First-principles data

reaction HfCp2Cl2* → HfCp2Cl* + Cl* on Hf/N-terminated HfN(100); rev-vdW-DF2 (remark: the saddle has no imaginary mode on a rigid slab); Hf-Cl bond length in the transition state (breaking bond): 4.89 Å; net Bader charge of the adsorbate at the transition state: -1.44 e; ZPE correction to the forward barrier: -0.07 eV